hydroxyl-terminated wurtzite ZnO(0001) with bridging OH at a surface density of 5.6 nm⁻², surface Zn atom (bonded to 3 O, and to C of the adsorbate; 1.1 Å below the adsorbate-free surface's top heavy atom) beside reacted GaMe3 (split into C2H6Ga (on O) and CH3 (on Zn)), coverage = 0.92/nm2 by PBEsol ΔSCF on r2SCAN+rVV10 geometries (remark: its lab check passed, but had no case like this; the slab has an unscreened polarization field; the slab's own field lowers the top's lines by roughly 0.2 eV against the substrate's; its calibration, in a metal, may not carry over; other products may be lower) -> Zn 2p3/2 BE (vs. E_vac of the adsorbate-free surface, one-point calibration to experiment) 1023.81 eV
atomic O adsorbed on Mo(110) precovered with 1.1 PhEt per nm², 1.75 nm² cell, PhEt: ethylbenzene by rev-vdW-DF2 -> q_Bader(ads) -1.10 e, adsorbate-induced work function change 0.00 eV, harmonic ν_max of the adsorbate 483 cm⁻¹
elementary step MoH₂* → MoH* + H* on β-Mo₂N(001) (Mo/N termination) by harmonic transition-state theory on optB88-vdW//rev-vdW-DF2 (remark: the same calculation in rev-vdW-DF2 missed its lab check on barriers) -> base-10 logarithm of the forward reaction rate constant in s⁻¹ at 200 °C 6.2, base-10 logarithm of the forward reaction rate constant in s⁻¹ at 300 °C 7.5, base-10 logarithm of the forward reaction rate constant in s⁻¹ at 400 °C 8.5, log10 of the reverse rate constant in s⁻¹ at 300 °C, per site at unit coverages 11.6
h-Al₂Ti, r2SCAN-optimized geometry with lattice parameters a < c < b by LAK + Boltzmann transport with a constant mean free path (remark: the same calculation in r2SCAN missed its lab check) -> ordinary low-field Hall coefficient RH for B ∥ a at 295 K (negative for electrons) -0.874 ×10⁻¹⁰ m³/C, ordinary RH (B ∥ b, B → 0, 295 K) -0.624 ×10⁻¹⁰ m³/C, ordinary part of the weak-field Hall coefficient at 295 K for H//c (RH < 0 if electron-like) 1.19 ×10⁻¹⁰ m³/C, directionally averaged low-field Hall coefficient R0 at T = 295 K -0.103 ×10⁻¹⁰ m³/C